Calculated properties

Within N12-SX, the (010) facet of Sr2HfTe4 in Pbam, orthorhombic (6.6 Å film) is found to have an electron affinity (EA) of 3.29 eV.
The (100) facet of HgZn2S2Te in Imm2, orthorhombic (8.0 Å film) was studied in hybrid DFT (HSE06), where its electron affinity (EA) equals 3.65 eV.
Within HSE06+D3(BJ), a two-dimensional crystal of TiCl2 in R3m, rhombohedral (4 layers) (remark: doubtful) is found to have an electron affinity (EA) of 3.23 eV.
The (010) facet of CsHgFCl2 in P21/m, monoclinic (9.0 Å film) was studied in DFT (LDA) (remark: doubtful: the cells may differ in a second way, such as a distortion that only some of them made, so their differences needn't come from the stated change), where its electron affinity (EA) equals 3.77 eV.
Within DFT (PBEsol), the (100) facet of LaBiO3 in Pnma, orthorhombic (6.5 Å film) is found to have an electron affinity (EA) of 2.90 eV.
The (10-10) facet of SnHgS2 in P-3m1, trigonal (12.6 Å film) was studied in HSEsol, where its electron affinity (EA) equals 5.03 eV.
The (010) surface of CsTlTeSe2 in C2/m (8.1 Å film) was studied in r2SCAN+SOC, where its electron affinity (EA) equals 3.63 eV.
Within DFT (r2SCAN), the (100) facet of Sc2V3O8 in C2/m, monoclinic (5.0 Å film) is found to have an electron affinity (EA) of 1.13 eV.